1. Sr2MnO4 (space group I4/mmm), +1.12% shear strain between [100] and [001]: LDA (remark: doubtful) hole mass (harmonic mean over directions) 2.928 m_e
2. rutile TiO2 (space group P42/mnm), at 6 GPa: PBEsol hole mass (harmonic mean over directions) 2.506 m_e [experimental value: TiO2 (anatase, I41/amd) at ambient pressure: hole mass 0.8 m_e (298 K)]
3. CaBrCl (space group P2/m, monoclinic), +1.2% (001) biaxial strain: PBE hole mass (harmonic mean over directions) 2.028 m_e
4. GaAl2Sb3 (gallium aluminum antimonide) (space group I-4m2, tetragonal): PBEsol hole mass (harmonic mean over directions) 0.121 m_e, shear modulus (Hill average) 29.59 GPa, Young's modulus (Hill average) 74.90 GPa, elastic constant C11 98.06 GPa, elastic constant C12 22.14 GPa
5. InScZnO4 (space group R3m): PBEsol (remark: doubtful) hole mass (harmonic mean over directions) 2.010 m_e
6. HfZrGe2O8 (space group I-4), -1% biaxial strain in the (001) plane: r2SCAN (remark: doubtful) hole mass (harmonic mean over directions) 1.452 m_e
7. ScGa2AlN4 (scandium gallium aluminum nitride) (space group P-42m, tetragonal), biaxially strained by +1% in the (001) plane, cell otherwise fixed: PBE hole mass (harmonic mean over directions) 1.691 m_e
8. Sn2CO6 (space group C2): PBEsol (remark: doubtful) hole mass (harmonic mean over directions) 4.359 m_e
9. Ge3N4 (space group I-43d): PBE (remark: doubtful) hole mass (harmonic mean over directions) 1.574 m_e
10. NbW2ReSe8 (niobium tungsten rhenium selenide) (space group Pmm2, orthorhombic): GFN1-xTB (tight binding) (remark: doubtful: it relaxed to a cell whose proportions differ from the given one's by over 8%) hole mass (harmonic mean over directions) 0.589 m_e, shear modulus (Hill average) 31.83 GPa, Young's modulus (Hill average) 79.32 GPa
11. GaAlN2 (gallium aluminum nitride) (space group P3m1, trigonal), biaxially strained by +2.4% in the (0001) plane, cell otherwise fixed: LDA hole mass (harmonic mean over directions) 0.557 m_e, energy relative to the unstrained cell 18.58 meV/atom, mean in-plane stress, positive in tension 10.99 GPa
12. TiSi2O6 (space group C2, monoclinic): PBE (remark: doubtful) hole mass (harmonic mean over directions) 3.008 m_e
13. SnZn2GeO6 (space group R3, rhombohedral), +2% strain applied along the [0001] axis: PBE (remark: doubtful) hole mass (harmonic mean over directions) 2.114 m_e
14. GaBP2 (space group P-6m2, hexagonal): LDA hole mass (harmonic mean over directions) 0.626 m_e
15. Si3GeN4SeO (space group P1, triclinic): LDA (remark: doubtful) hole mass (harmonic mean over directions) 1.544 m_e
16. InGa3N4 (indium gallium nitride) (space group Pm, monoclinic), -1% strain applied along the [010] axis: SCAN hole mass (harmonic mean over directions) 0.374 m_e, energy relative to the unstrained cell 1.194 meV/atom, uniaxial stress, positive in tension -2.601 GPa
17. SnSe2, sheet, +3% biaxial strain in its plane: PBEsol (remark: doubtful) hole mass (harmonic mean over directions) 0.362 m_e
18. Al8P3As5 (space group R3m, rhombohedral): RPBE hole mass (harmonic mean over directions) 0.340 m_e
19. InSbNAs (space group R3m, rhombohedral): PBE (remark: doubtful: the gap is so narrow that the bands may be inverted) hole mass (harmonic mean over directions) 0.229 m_e
20. SnCSi2O8 (space group P3m1): PBE (remark: doubtful) hole mass (harmonic mean over directions) 2.065 m_e
21. SrReH9 (strontium rhenium hydride) (space group P6_3/mmc, hexagonal): PBE hole mass (harmonic mean over directions) 0.641 m_e, shear modulus (Hill average) 18.77 GPa, Young's modulus (Hill average) 48.10 GPa, elastic constant C11 59.07 GPa, elastic constant C12 20.31 GPa
22. GeBiSbTe4 (space group R3m, rhombohedral): LDA (remark: doubtful: the gap is so narrow that the bands may be inverted) hole mass (harmonic mean over directions) 0.131 m_e
23. MnSiCO (space group Cm, monoclinic), +1.5% (001) biaxial strain: PBE hole mass (harmonic mean over directions) 1.241 m_e, largest spin moment on one atom 4.097 μB, energy relative to the unstrained cell 4.950 meV/atom, mean in-plane stress, positive in tension 4.734 GPa
24. HfSi3C4 (space group P3m1): PBE (remark: doubtful) hole mass (harmonic mean over directions) 0.686 m_e